Simulation summary

AuGaGeTe3Se (#1) | DFT-PBE | crystallographic density Dx 6.230 g/cm^3 | nearest-neighbor distance averaged over all atoms 2.579 Å | unit-cell edge length a 6.025 Å | unit-cell edge length b 6.085 Å | c-axis lattice parameter 7.152 Å | average bond length from Se to its 3 closest atoms 2.545 Å